## vitreous InGaZnO4, reaction Ga-O + NH3 → Ga-NH2 + H-O of one molecule with one Ga-O bond, saddle point for a typical Ga–O bond (1.84 Å), Ga coordinated by 4 O, leaving O coordinated by 2 Ga and 1 Zn, angles to the bond 118° and 122°
r²SCAN+rVV10 results
remark: a learned potential made the glass; other bonds change too; the attacked bond doesn't fully break
Bader atomic charge Q of the attacked gallium centre: 1.89 e
Bader charge q(O) of the leaving atom: -1.30 e
net atomic charge of the molecule's N from Bader analysis: -1.41 e
Bader charge of the transferred hydrogen: 0.64 e